Relaxed structures from a DFT study of these cases:
- tricarbonyl(cycloheptatriene)molybdenum adsorbed on a full inhibitor layer of aniline (bound by aniline → C6H6N* + ½ H2; 4.5 per nm²) on bare TiN(100)
- the reaction Mo(cht)(CO)3 → C10H7MoO3* + H* (by C-H scission, on the surface's metal atoms; Mo(cht)(CO)3 = tricarbonyl(cycloheptatriene)molybdenum) at a full inhibitor layer of aniline (bound by aniline → C6H6N* + ½ H2; 4.5 per nm²) on bare TiN(100)
- the reaction Mo(cht)(CO)3 → Mo(cht)(CO)2* + CO* (Mo(cht)(CO)3 = tricarbonyl(cycloheptatriene)molybdenum) at a full inhibitor layer of aniline (bound by aniline → C6H6N* + ½ H2; 4.5 per nm²) on bare TiN(100)
- the reaction [C6H6N]* + Mo(cht)(CO)3 → [C6H6N]Mo(cht)(CO)2* + CO (Mo(cht)(CO)3 = tricarbonyl(cycloheptatriene)molybdenum) at a full inhibitor layer of aniline (bound by aniline → C6H6N* + ½ H2; 4.5 per nm²) on bare TiN(100)
- tricarbonyl(cycloheptatriene)molybdenum adsorbed on a full inhibitor layer of aniline (bound by aniline → C6H6N* + ½ H2; 4.5 per nm²), less one molecule per cell, on bare TiN(100)
- the reaction [C6H6N]* + Mo(cht)(CO)3 → [C6H6N]Mo(cht)(CO)2* + CO (Mo(cht)(CO)3 = tricarbonyl(cycloheptatriene)molybdenum) at a full inhibitor layer of aniline (bound by aniline → C6H6N* + ½ H2; 4.5 per nm²), less one molecule per cell, on bare TiN(100)
- the reaction Mo(cht)(CO)3 → Mo(cht)(CO)2* + CO* (and then CO leaves to the gas; Mo(cht)(CO)3 = tricarbonyl(cycloheptatriene)molybdenum) at a full inhibitor layer of aniline (bound by aniline → C6H6N* + ½ H2; 4.5 per nm²), less one molecule per cell, on bare TiN(100)
- the reaction Mo(cht)(CO)3 → C10H7MoO3* + H* (by C-H scission, on the surface's metal atoms; Mo(cht)(CO)3 = tricarbonyl(cycloheptatriene)molybdenum) at a full inhibitor layer of aniline (bound by aniline → C6H6N* + ½ H2; 4.5 per nm²), less one molecule per cell, on bare TiN(100)

They can include metastable forms and reference structures, such as a clean host or a free molecule. Learned potentials proposed many of the starting structures, and made any amorphous part.

A slab (C58H56MoN88O3Ti80), relaxed in r2SCAN+rVV10 with the first 80 atoms held:
286
Lattice="13.3585 0 0 0 13.3585 0 0 0 32.5" pbc="T T F"
N 0 0 6
N 6.679 0 6
Ti 4.676 0.668 6
Ti 11.355 0.668 6
N 2.672 1.336 6
N 9.351 1.336 6
Ti 0.668 2.004 6
Ti 7.347 2.004 6
N 5.343 2.672 6
N 12.023 2.672 6
Ti 3.34 3.34 6
Ti 10.019 3.34 6
N 1.336 4.008 6
N 8.015 4.008 6
Ti 6.011 4.676 6
Ti 12.691 4.676 6
N 4.008 5.343 6
N 10.687 5.343 6
Ti 2.004 6.011 6
Ti 8.683 6.011 6
N 0 6.679 6
N 6.679 6.679 6
Ti 4.676 7.347 6
Ti 11.355 7.347 6
N 2.672 8.015 6
N 9.351 8.015 6
Ti 0.668 8.683 6
Ti 7.347 8.683 6
N 5.343 9.351 6
N 12.023 9.351 6
Ti 3.34 10.019 6
Ti 10.019 10.019 6
N 1.336 10.687 6
N 8.015 10.687 6
Ti 6.011 11.355 6
Ti 12.691 11.355 6
N 4.008 12.023 6
N 10.687 12.023 6
Ti 2.004 12.691 6
Ti 8.683 12.691 6
Ti 0 0 8.112
Ti 6.679 0 8.112
N 4.676 0.668 8.112
N 11.355 0.668 8.112
Ti 2.672 1.336 8.112
Ti 9.351 1.336 8.112
N 0.668 2.004 8.112
N 7.347 2.004 8.112
Ti 5.343 2.672 8.112
Ti 12.023 2.672 8.112
N 3.34 3.34 8.112
N 10.019 3.34 8.112
Ti 1.336 4.008 8.112
Ti 8.015 4.008 8.112
N 6.011 4.676 8.112
N 12.691 4.676 8.112
Ti 4.008 5.343 8.112
Ti 10.687 5.343 8.112
N 2.004 6.011 8.112
N 8.683 6.011 8.112
Ti 0 6.679 8.112
Ti 6.679 6.679 8.112
N 4.676 7.347 8.112
N 11.355 7.347 8.112
Ti 2.672 8.015 8.112
Ti 9.351 8.015 8.112
N 0.668 8.683 8.112
N 7.347 8.683 8.112
Ti 5.343 9.351 8.112
Ti 12.023 9.351 8.112
N 3.34 10.019 8.112
N 10.019 10.019 8.112
Ti 1.336 10.687 8.112
Ti 8.015 10.687 8.112
N 6.011 11.355 8.112
N 12.691 11.355 8.112
Ti 4.008 12.023 8.112
Ti 10.687 12.023 8.112
N 2.004 12.691 8.112
N 8.683 12.691 8.112
Ti 4.701 0.651 10.221
Ti 11.378 0.651 10.223
N 2.678 1.329 10.238
N 9.357 1.329 10.238
Ti 0.669 2.002 10.232
Ti 7.35 2.003 10.232
N 5.338 2.678 10.242
N 12.017 2.677 10.241
Ti 3.312 3.355 10.222
Ti 9.991 3.354 10.222
Ti 6.056 4.686 10.23
Ti 12.735 4.685 10.228
N 4.008 5.343 10.249
N 10.687 5.343 10.249
Ti 1.962 6.005 10.22
Ti 8.64 6.005 10.221
Ti 4.7 7.33 10.222
Ti 11.379 7.331 10.221
N 2.678 8.009 10.237
N 9.357 8.009 10.237
Ti 0.671 8.684 10.231
Ti 7.35 8.682 10.231
N 5.338 9.357 10.241
N 12.018 9.357 10.242
Ti 3.311 10.033 10.222
Ti 9.991 10.034 10.223
Ti 6.056 11.365 10.229
Ti 12.736 11.367 10.23
N 4.007 12.023 10.248
N 10.687 12.022 10.249
Ti 1.96 12.683 10.221
Ti 8.64 12.684 10.221
N 6.677 0.006 10.259
N 13.356 0.006 10.26
N 1.339 4.001 10.255
N 8.018 4.002 10.256
N 6.677 6.685 10.258
N 13.356 6.686 10.257
N 1.339 10.681 10.255
N 8.018 10.681 10.255
Ti 2.667 1.343 12.222
Ti 9.34 1.341 12.226
Ti 5.353 2.663 12.226
Ti 12.031 2.663 12.224
Ti 4 5.345 12.239
Ti 10.682 5.346 12.239
Ti 2.662 8.022 12.226
Ti 9.343 8.022 12.225
Ti 5.353 9.342 12.224
Ti 12.033 9.342 12.224
Ti 4.001 12.024 12.238
Ti 10.68 12.024 12.238
N 4.645 0.668 12.326
N 11.325 0.668 12.328
N 0.67 2.005 12.333
N 7.35 2.006 12.332
N 3.36 3.33 12.34
N 10.041 3.332 12.334
N 6.007 4.679 12.343
N 12.684 4.678 12.339
N 2.016 6.015 12.322
N 8.695 6.016 12.325
N 4.646 7.347 12.326
N 11.326 7.348 12.326
N 0.672 8.687 12.328
N 7.35 8.685 12.33
N 3.362 10.011 12.333
N 10.04 10.011 12.337
N 6.004 11.358 12.341
N 12.686 11.359 12.341
N 2.015 12.696 12.327
N 8.693 12.695 12.326
Ti 1.367 4 12.531
Ti 8.052 4.004 12.534
Ti 6.651 6.667 12.524
Ti 13.332 6.667 12.514
Ti 1.371 10.683 12.538
Ti 8.047 10.683 12.537
Ti 6.649 13.347 12.521
Ti 13.33 13.349 12.527
H 9.609 1.786 14.43
H 9.498 8.425 14.443
H 2.921 8.453 14.422
N 6.575 0.177 14.489
N 13.259 0.177 14.502
H 2.693 1.685 14.494
N 8.13 4.039 14.502
N 1.418 4.062 14.493
N 6.588 6.858 14.488
N 13.276 6.859 14.477
N 1.445 10.711 14.499
N 8.098 10.725 14.498
H 5.187 4.575 14.613
H 11.855 4.586 14.625
H 5.124 11.278 14.613
H 11.815 11.281 14.568
H 0.446 0.986 14.794
H 7.139 0.977 14.773
H 7.733 4.918 14.83
H 1.048 4.967 14.785
H 0.48 7.662 14.756
H 7.139 7.668 14.77
H 1.051 11.59 14.831
H 7.71 11.613 14.814
C 9.179 2.032 15.4
C 2.492 8.7 15.393
C 9.117 8.715 15.42
C 2.406 2.063 15.474
C 5.238 5.125 15.548
C 11.888 5.161 15.546
C 5.182 11.832 15.546
C 11.889 11.795 15.522
C 8.457 3.233 15.558
C 1.76 3.311 15.583
C 5.954 6.337 15.595
C 12.612 6.368 15.579
C 1.774 9.901 15.554
C 8.425 9.933 15.567
C 5.919 13.032 15.59
C 12.63 12.991 15.6
H 10.023 0.284 16.304
H 3.329 6.948 16.294
H 9.96 6.981 16.344
H 3.238 0.352 16.452
C 9.478 1.205 16.473
C 2.789 7.871 16.466
C 9.436 7.915 16.507
C 2.753 1.311 16.586
H 4.209 3.609 16.647
H 10.837 10.259 16.573
H 10.806 3.693 16.661
C 4.708 4.567 16.703
C 11.323 4.643 16.704
H 4.129 10.334 16.651
C 11.358 11.203 16.659
C 4.644 11.284 16.703
C 6.029 0.325 16.835
C 6.059 6.986 16.841
C 12.7 7.048 16.811
H 13.232 7.992 16.848
C 12.766 0.229 16.872
H 6.563 1.267 16.885
C 8.094 3.584 16.878
C 1.496 3.775 16.891
H 6.58 7.935 16.895
C 1.415 10.253 16.875
C 8.093 10.319 16.884
H 13.32 1.159 16.957
H 7.564 4.516 17.043
H 1.022 4.743 17.019
H 0.885 11.185 17.04
H 7.574 11.26 17.037
C 9.091 1.563 17.76
C 2.41 8.23 17.754
C 9.102 8.317 17.795
C 2.491 1.795 17.864
C 8.41 2.766 17.948
C 4.838 5.211 17.929
C 11.431 5.322 17.912
C 1.735 9.435 17.945
C 11.52 11.793 17.907
C 4.79 11.925 17.929
C 1.871 3.037 17.998
C 5.514 6.428 17.984
C 12.125 6.529 17.955
C 8.434 9.529 17.968
C 12.224 12.991 17.999
C 5.481 13.133 17.981
H 9.316 0.908 18.593
H 2.632 7.578 18.589
H 9.36 7.697 18.644
H 2.779 1.213 18.731
H 4.413 4.771 18.823
H 10.976 4.922 18.808
H 11.11 11.319 18.79
H 4.371 11.483 18.825
H 5.595 0.3 18.923
H 8.102 3.069 18.944
H 5.614 6.954 18.927
H 12.209 7.077 18.887
H 1.438 9.737 18.944
H 12.358 0.106 18.965
H 1.689 3.459 18.981
H 8.169 9.863 18.965
H 12.859 2.462 19.23
H 10.593 2.857 19.641
C 12.551 2.396 20.268
O 1.3 5.895 20.419
C 11.195 2.646 20.517
H 1.248 2.302 20.828
C 0.498 5.241 20.935
C 0.243 2.212 21.227
O 10.669 6.665 21.159
C 11.302 5.732 21.415
H 9.566 3.267 21.742
C 10.542 2.795 21.785
Mo 12.443 4.174 21.803
C 0.114 2.093 22.597
H 11.977 0.589 23.014
C 11.078 2.555 23.036
H 1.032 2.122 23.172
C 12.228 1.617 23.306
C 12.921 4.968 23.557
H 10.486 2.874 23.885
H 12.422 1.604 24.377
O 13.192 5.377 24.599

A slab (C58H56MoN88O3Ti80), relaxed in r2SCAN+rVV10 with the first 80 atoms held:
286
Lattice="13.3585 0 0 0 13.3585 0 0 0 32.5" pbc="T T F"
N 0 0 6
N 6.679 0 6
Ti 4.676 0.668 6
Ti 11.355 0.668 6
N 2.672 1.336 6
N 9.351 1.336 6
Ti 0.668 2.004 6
Ti 7.347 2.004 6
N 5.343 2.672 6
N 12.023 2.672 6
Ti 3.34 3.34 6
Ti 10.019 3.34 6
N 1.336 4.008 6
N 8.015 4.008 6
Ti 6.011 4.676 6
Ti 12.691 4.676 6
N 4.008 5.343 6
N 10.687 5.343 6
Ti 2.004 6.011 6
Ti 8.683 6.011 6
N 0 6.679 6
N 6.679 6.679 6
Ti 4.676 7.347 6
Ti 11.355 7.347 6
N 2.672 8.015 6
N 9.351 8.015 6
Ti 0.668 8.683 6
Ti 7.347 8.683 6
N 5.343 9.351 6
N 12.023 9.351 6
Ti 3.34 10.019 6
Ti 10.019 10.019 6
N 1.336 10.687 6
N 8.015 10.687 6
Ti 6.011 11.355 6
Ti 12.691 11.355 6
N 4.008 12.023 6
N 10.687 12.023 6
Ti 2.004 12.691 6
Ti 8.683 12.691 6
Ti 0 0 8.112
Ti 6.679 0 8.112
N 4.676 0.668 8.112
N 11.355 0.668 8.112
Ti 2.672 1.336 8.112
Ti 9.351 1.336 8.112
N 0.668 2.004 8.112
N 7.347 2.004 8.112
Ti 5.343 2.672 8.112
Ti 12.023 2.672 8.112
N 3.34 3.34 8.112
N 10.019 3.34 8.112
Ti 1.336 4.008 8.112
Ti 8.015 4.008 8.112
N 6.011 4.676 8.112
N 12.691 4.676 8.112
Ti 4.008 5.343 8.112
Ti 10.687 5.343 8.112
N 2.004 6.011 8.112
N 8.683 6.011 8.112
Ti 0 6.679 8.112
Ti 6.679 6.679 8.112
N 4.676 7.347 8.112
N 11.355 7.347 8.112
Ti 2.672 8.015 8.112
Ti 9.351 8.015 8.112
N 0.668 8.683 8.112
N 7.347 8.683 8.112
Ti 5.343 9.351 8.112
Ti 12.023 9.351 8.112
N 3.34 10.019 8.112
N 10.019 10.019 8.112
Ti 1.336 10.687 8.112
Ti 8.015 10.687 8.112
N 6.011 11.355 8.112
N 12.691 11.355 8.112
Ti 4.008 12.023 8.112
Ti 10.687 12.023 8.112
N 2.004 12.691 8.112
N 8.683 12.691 8.112
Ti 4.701 0.651 10.221
Ti 11.379 0.651 10.222
N 2.678 1.329 10.238
N 9.357 1.329 10.238
Ti 0.669 2.002 10.231
Ti 7.349 2.003 10.232
N 5.338 2.678 10.242
N 12.017 2.677 10.241
Ti 3.312 3.355 10.222
Ti 9.99 3.354 10.222
Ti 6.056 4.686 10.23
Ti 12.735 4.686 10.228
N 4.008 5.343 10.249
N 10.687 5.343 10.249
Ti 1.961 6.004 10.221
Ti 8.64 6.004 10.221
Ti 4.7 7.33 10.222
Ti 11.379 7.331 10.221
N 2.678 8.009 10.237
N 9.358 8.009 10.237
Ti 0.671 8.684 10.23
Ti 7.35 8.682 10.231
N 5.338 9.357 10.241
N 12.018 9.357 10.241
Ti 3.311 10.034 10.221
Ti 9.991 10.034 10.222
Ti 6.056 11.366 10.229
Ti 12.736 11.367 10.23
N 4.008 12.023 10.249
N 10.687 12.022 10.249
Ti 1.96 12.683 10.221
Ti 8.64 12.684 10.221
N 6.677 0.007 10.259
N 13.356 0.006 10.26
N 1.338 4.001 10.255
N 8.018 4.002 10.256
N 6.677 6.685 10.258
N 13.356 6.686 10.257
N 1.339 10.681 10.255
N 8.018 10.681 10.255
Ti 2.666 1.342 12.222
Ti 9.341 1.341 12.226
Ti 5.352 2.664 12.225
Ti 12.03 2.664 12.224
Ti 4 5.345 12.239
Ti 10.682 5.346 12.239
Ti 2.663 8.021 12.225
Ti 9.343 8.022 12.224
Ti 5.352 9.342 12.223
Ti 12.032 9.342 12.224
Ti 4.002 12.024 12.238
Ti 10.68 12.024 12.238
N 4.645 0.669 12.326
N 11.325 0.668 12.328
N 0.67 2.004 12.333
N 7.35 2.006 12.332
N 3.36 3.33 12.339
N 10.041 3.332 12.334
N 6.006 4.679 12.343
N 12.683 4.678 12.34
N 2.016 6.015 12.322
N 8.695 6.016 12.325
N 4.646 7.347 12.326
N 11.326 7.348 12.326
N 0.672 8.687 12.327
N 7.35 8.685 12.33
N 3.362 10.011 12.332
N 10.04 10.011 12.336
N 6.004 11.358 12.34
N 12.686 11.359 12.341
N 2.015 12.696 12.327
N 8.694 12.695 12.326
Ti 1.366 3.999 12.53
Ti 8.052 4.003 12.533
Ti 6.651 6.668 12.524
Ti 13.332 6.667 12.514
Ti 1.372 10.683 12.536
Ti 8.047 10.682 12.536
Ti 6.649 13.348 12.52
Ti 13.329 13.349 12.527
H 9.625 1.798 14.431
H 2.913 8.447 14.423
H 9.494 8.421 14.444
N 6.578 0.178 14.489
N 13.258 0.174 14.502
H 2.712 1.693 14.481
N 8.129 4.04 14.501
N 1.416 4.057 14.494
N 6.587 6.857 14.489
N 13.277 6.86 14.477
N 1.449 10.713 14.497
N 8.101 10.727 14.497
H 5.179 4.578 14.611
H 11.845 4.592 14.643
H 5.137 11.272 14.613
H 11.819 11.275 14.564
H 0.445 0.983 14.795
H 7.139 0.981 14.773
H 7.728 4.917 14.83
H 1.042 4.958 14.791
H 0.485 7.662 14.751
H 7.139 7.666 14.771
H 1.058 11.594 14.828
H 7.717 11.617 14.812
C 9.189 2.038 15.4
C 2.491 8.7 15.395
C 9.116 8.715 15.422
C 2.411 2.056 15.463
C 5.231 5.127 15.546
C 5.192 11.827 15.546
C 11.894 11.785 15.519
C 8.458 3.234 15.557
C 1.756 3.298 15.579
C 11.885 5.173 15.561
C 5.95 6.337 15.594
C 12.615 6.377 15.584
C 1.779 9.906 15.555
C 8.427 9.935 15.566
C 5.924 13.03 15.59
C 12.634 12.983 15.599
H 10.043 0.296 16.306
H 3.324 6.948 16.299
H 9.955 6.98 16.347
H 3.249 0.341 16.43
C 9.49 1.212 16.474
C 2.789 7.875 16.47
C 9.434 7.916 16.509
C 2.756 1.296 16.569
H 4.195 3.615 16.643
H 10.849 10.244 16.568
H 4.145 10.325 16.65
H 10.799 3.718 16.69
C 4.697 4.571 16.7
C 11.322 4.665 16.724
C 11.369 11.189 16.656
C 4.656 11.277 16.702
C 6.031 0.323 16.835
C 6.056 6.986 16.841
C 12.711 7.065 16.81
H 13.247 8.006 16.839
C 12.771 0.217 16.873
H 6.562 1.266 16.885
C 8.086 3.581 16.877
C 1.483 3.75 16.89
H 6.58 7.933 16.896
C 1.426 10.263 16.875
C 8.098 10.325 16.884
H 13.322 1.148 16.959
H 7.547 4.508 17.041
H 1.004 4.715 17.025
H 0.902 11.198 17.039
H 7.584 11.268 17.036
C 9.097 1.566 17.76
C 2.417 8.24 17.759
C 9.101 8.321 17.796
C 2.484 1.766 17.85
C 8.404 2.763 17.946
C 4.827 5.214 17.927
C 11.44 5.352 17.928
C 1.748 9.449 17.947
C 11.533 11.774 17.906
C 4.797 11.918 17.928
C 1.856 3.003 17.992
C 5.507 6.429 17.983
C 12.14 6.556 17.961
C 8.438 9.535 17.968
C 12.235 12.973 17.999
C 5.484 13.129 17.98
H 9.325 0.913 18.594
H 2.639 7.59 18.595
H 9.359 7.701 18.646
H 2.771 1.177 18.713
H 4.398 4.776 18.82
H 10.989 4.96 18.83
H 11.127 11.296 18.788
H 4.38 11.475 18.824
H 5.596 0.297 18.923
H 8.087 3.06 18.941
H 5.607 6.956 18.926
H 12.232 7.109 18.889
H 1.456 9.756 18.946
H 12.37 0.085 18.967
H 1.666 3.415 18.977
H 8.175 9.871 18.966
H 12.71 2.466 19.181
H 10.49 2.972 19.71
C 12.448 2.391 20.231
O 1.365 5.808 20.36
C 11.119 2.708 20.551
H 1.158 2.166 20.691
C 0.565 5.165 20.891
C 0.17 2.124 21.135
O 10.841 6.722 21.261
C 11.436 5.756 21.483
Mo 12.508 4.136 21.799
C 10.535 2.864 21.851
H 9.587 3.392 21.863
C 0.097 1.98 22.506
H 11.895 0.556 22.955
H 1.04 1.944 23.038
C 11.114 2.567 23.069
C 12.22 1.559 23.262
C 13.11 4.861 23.544
H 10.584 2.902 23.953
H 12.461 1.504 24.322
O 0.094 5.225 24.581

A slab (C52H50MoN87O3Ti80), relaxed in r2SCAN+rVV10 with the first 80 atoms held:
273
Lattice="13.3585 0 0 0 13.3585 0 0 0 30" pbc="T T F"
N 0 0 6
N 6.679 0 6
Ti 4.676 0.668 6
Ti 11.355 0.668 6
N 2.672 1.336 6
N 9.351 1.336 6
Ti 0.668 2.004 6
Ti 7.347 2.004 6
N 5.343 2.672 6
N 12.023 2.672 6
Ti 3.34 3.34 6
Ti 10.019 3.34 6
N 1.336 4.008 6
N 8.015 4.008 6
Ti 6.011 4.676 6
Ti 12.691 4.676 6
N 4.008 5.343 6
N 10.687 5.343 6
Ti 2.004 6.011 6
Ti 8.683 6.011 6
N 0 6.679 6
N 6.679 6.679 6
Ti 4.676 7.347 6
Ti 11.355 7.347 6
N 2.672 8.015 6
N 9.351 8.015 6
Ti 0.668 8.683 6
Ti 7.347 8.683 6
N 5.343 9.351 6
N 12.023 9.351 6
Ti 3.34 10.019 6
Ti 10.019 10.019 6
N 1.336 10.687 6
N 8.015 10.687 6
Ti 6.011 11.355 6
Ti 12.691 11.355 6
N 4.008 12.023 6
N 10.687 12.023 6
Ti 2.004 12.691 6
Ti 8.683 12.691 6
Ti 0 0 8.112
Ti 6.679 0 8.112
N 4.676 0.668 8.112
N 11.355 0.668 8.112
Ti 2.672 1.336 8.112
Ti 9.351 1.336 8.112
N 0.668 2.004 8.112
N 7.347 2.004 8.112
Ti 5.343 2.672 8.112
Ti 12.023 2.672 8.112
N 3.34 3.34 8.112
N 10.019 3.34 8.112
Ti 1.336 4.008 8.112
Ti 8.015 4.008 8.112
N 6.011 4.676 8.112
N 12.691 4.676 8.112
Ti 4.008 5.343 8.112
Ti 10.687 5.343 8.112
N 2.004 6.011 8.112
N 8.683 6.011 8.112
Ti 0 6.679 8.112
Ti 6.679 6.679 8.112
N 4.676 7.347 8.112
N 11.355 7.347 8.112
Ti 2.672 8.015 8.112
Ti 9.351 8.015 8.112
N 0.668 8.683 8.112
N 7.347 8.683 8.112
Ti 5.343 9.351 8.112
Ti 12.023 9.351 8.112
N 3.34 10.019 8.112
N 10.019 10.019 8.112
Ti 1.336 10.687 8.112
Ti 8.015 10.687 8.112
N 6.011 11.355 8.112
N 12.691 11.355 8.112
Ti 4.008 12.023 8.112
Ti 10.687 12.023 8.112
N 2.004 12.691 8.112
N 8.683 12.691 8.112
N -0.001 0.007 10.242
Ti 4.691 0.656 10.229
Ti 11.346 0.658 10.235
N 9.352 1.332 10.242
Ti 0.687 2.029 10.216
Ti 7.355 1.987 10.233
N 5.343 2.676 10.241
N 12.016 2.676 10.241
Ti 3.318 3.344 10.23
Ti 9.989 3.365 10.233
Ti 6.055 4.688 10.233
Ti 12.718 4.685 10.218
N 4.008 5.343 10.245
N 10.684 5.347 10.242
Ti 1.961 6.004 10.226
Ti 8.645 6.004 10.22
Ti 4.697 7.333 10.22
Ti 11.385 7.328 10.222
N 2.678 8.007 10.238
N 9.359 8.011 10.245
Ti 0.677 8.688 10.227
Ti 7.346 8.677 10.228
N 12.017 9.35 10.237
N 5.337 9.359 10.241
Ti 3.309 10.033 10.225
Ti 9.988 10.045 10.223
Ti 12.726 11.34 10.219
Ti 6.054 11.367 10.237
N 4.015 12.02 10.248
N 10.689 12.023 10.244
Ti 1.993 12.681 10.23
Ti 8.651 12.679 10.221
N 6.677 0.001 10.26
N 2.678 1.33 10.252
N 1.338 4.009 10.251
N 8.016 3.999 10.258
N 0 6.686 10.254
N 6.677 6.684 10.259
N 1.338 10.685 10.256
N 8.014 10.68 10.257
Ti 9.355 1.332 12.243
Ti 5.354 2.655 12.223
Ti 12.03 2.663 12.222
Ti 4.001 5.352 12.237
Ti 2.655 8.026 12.23
Ti 9.351 8.016 12.227
Ti 5.35 9.338 12.219
Ti 12.041 9.345 12.222
Ti 3.992 12.033 12.245
Ti 13.352 13.356 12.23
N 4.651 0.667 12.337
Ti 2.654 1.35 12.283
N 0.658 1.99 12.308
N 7.35 1.986 12.316
N 3.362 3.346 12.341
N 10.032 3.34 12.348
N 6.011 4.678 12.339
N 12.673 4.668 12.307
Ti 10.683 5.365 12.258
N 8.694 6.021 12.324
N 4.65 7.35 12.328
N 11.349 7.36 12.315
N 0.674 8.693 12.32
N 7.349 8.677 12.322
N 3.355 10.017 12.341
N 10.031 10.002 12.317
N 12.682 11.359 12.347
Ti 10.69 12.035 12.252
N 1.999 12.7 12.349
N 8.707 12.69 12.328
N 11.361 0.672 12.39
N 2.009 6.02 12.358
N 6.014 11.347 12.357
Ti 1.359 4.01 12.484
Ti 8.037 3.994 12.515
Ti 6.66 6.677 12.504
Ti 13.345 6.651 12.489
Ti 1.352 10.689 12.53
Ti 8.053 10.675 12.536
Ti 6.664 13.342 12.545
H 10.795 10.956 14.242
H 9.85 2.007 14.416
H 2.965 8.58 14.385
N 6.598 0.178 14.502
H 3.233 2.162 14.518
N 1.2 3.86 14.454
N 7.958 3.918 14.486
H 4.919 4.777 14.455
H 11.012 5.156 14.488
N 13.217 6.713 14.475
N 6.598 6.876 14.498
N 8.135 10.646 14.516
N 1.353 10.728 14.519
H 5.166 11.251 14.561
H 7.147 0.982 14.802
H 0.533 4.538 14.826
H 7.309 4.626 14.817
H 7.22 7.617 14.815
H 0.647 7.212 14.886
H 7.208 10.572 14.931
H 0.954 11.587 14.89
C 2.353 1.821 15.065
C 10.942 6.083 15.073
C 1.249 2.701 15.178
C 12.093 6.879 15.25
C 10.402 11.202 15.223
C 2.488 8.742 15.35
C 9.366 2.146 15.381
C 5.039 5.246 15.428
C 8.419 3.176 15.541
C 1.701 9.894 15.546
C 9.036 10.986 15.494
C 5.239 11.772 15.512
C 5.916 6.346 15.563
C 5.963 12.981 15.585
H 8.93 5.686 15.665
H 3.311 0.038 15.773
C 2.429 0.664 15.834
C 9.793 6.314 15.825
C 0.198 2.315 16.035
H 12.343 11.674 15.96
H 12.682 2.953 16.111
H 3.437 7.032 16.204
C 11.302 11.53 16.226
H 10.492 0.571 16.282
C 12.048 7.866 16.253
H 3.747 3.833 16.383
C 2.83 7.904 16.401
H 12.93 8.473 16.422
C 9.781 1.37 16.452
C 4.409 4.679 16.529
H 4.147 10.263 16.566
C 4.667 11.208 16.648
C 1.403 0.331 16.71
C 6.031 0.255 16.843
C 0.281 1.158 16.79
C 9.767 7.308 16.794
C 8.63 11.124 16.841
H 6.569 1.191 16.922
C 7.963 3.428 16.856
C 6.092 6.86 16.867
C 1.289 10.152 16.872
H 7.251 4.23 17.019
H 6.73 7.728 17
C 10.912 8.069 17.014
H 0.656 11.008 17.059
H 7.584 10.973 17.09
H 11.91 5.232 17.227
H 1.505 12.823 17.347
H 8.888 7.455 17.406
H 12.82 0.906 17.457
C 10.885 11.655 17.544
H 0.665 6.17 17.637
C 9.295 1.611 17.731
C 2.429 8.199 17.699
C 4.63 5.181 17.807
H 10.917 8.833 17.782
C 9.536 11.444 17.835
C 8.399 2.662 17.923
C 1.656 9.334 17.924
C 4.76 11.841 17.881
C 12.471 4.793 18.044
C 5.475 6.28 17.961
C 5.439 13.057 17.962
C 0.372 5.355 18.29
H 11.59 11.897 18.331
H 2.734 7.563 18.519
H 9.617 0.995 18.561
H 10.71 3.739 18.6
H 4.155 4.721 18.664
C 11.768 3.821 18.827
H 4.308 11.396 18.758
H 5.515 0.216 18.912
H 8.021 2.881 18.916
H 5.654 6.695 18.947
H 1.318 9.571 18.927
H 9.184 11.529 18.857
H 0.787 2.242 19.35
C 1.244 5.096 19.399
H 2.015 5.841 19.556
C 12.248 3.11 19.908
O 9.612 6.809 20.118
C 0.349 2.829 20.169
C 10.655 6.314 20.167
Mo 12.467 5.547 20.26
C 1.106 4.119 20.365
H 11.521 2.536 20.471
C 12.992 7.405 20.621
O 13.24 8.52 20.809
H 0.434 2.23 21.075
H 1.772 4.181 21.217
C 12.239 5.22 22.204
O 12.139 4.978 23.326
